8H-carborundum, ε_[1-100] = -3%, uniaxial
functional: DFT-r2SCAN
unit-cell parameter a: 3.016 angstrom
c lattice constant: 20.18 angstrom
mass density: 3.292 g/cm^3
average nearest-neighbor distance: 1.856 angstrom
distance from silicon to the closest atom in its first coordination shell: 1.855 angstrom
maximum first-shell bond length around silicon: 1.890 angstrom
lab value: unstrained SiC (8H, P63mc): a = 3.079, c = 20.147 Å (300 K); unstrained SiC (moissanite, hexagonal, Z = 6, P63mc): density 3.218 g/cm³